Simulation summary

As2BaGe2 [#105]; r2SCAN; formation energy -0.62 eV/atom
Cd2Mg3Ni2Sc5 [#216]; r2SCAN; formation energy -0.29 eV/atom
Ni4CdSi [P4/mmm]; r2SCAN; formation energy 0.01 eV/atom
CuGa6Pa2 [#225]; r2SCAN; formation energy -0.33 eV/atom